Simulation summary

O2 Pb1 Sr1 (#26) was studied in rVV10, where its hole eff. mass (directional harmonic avg.) equals 0.305 m_e and its maximum zone-centre phonon frequency ω_max of the modelled cell equals 290.1 cm-1. Ti6Ru2Zn3Cd (I4mm) was studied in DFT-PBEsol, where its density of states within about 0.4 eV of the Fermi energy equals 0.702 states/eV per atom, its GH equals 66.81 GPa, its Young's modulus (Voigt–Reuss–Hill average) equals 174.2 GPa, its maximum zone-centre phonon frequency ω_max of the modelled cell equals 305.9 cm-1, its excess enthalpy over a mechanical mixture of P4/mmm Ti3RuZn2 and P4/mmm Ti3RuCd2 equals 16.08 meV atom⁻¹ and its Poisson's ratio from the Hill-averaged bulk and shear moduli equals 0.303. Ag2 Al2 La1 (#139) (under uniaxial strain of +3% in the [110] direction) was studied in DFT (LDA), where its density of states within about 0.2 eV of the Fermi energy equals 0.595 states/eV per atom, its E_strained − E_unstrained equals 3.605 meV atom⁻¹ and its longitudinal stress in uniaxial tension (+) or compression (−) equals 1.889 GPa. ZnGeTe2 (P3m1) was studied in DFT (LDA), where its computed minimum vertical band gap equals 1.347 eV.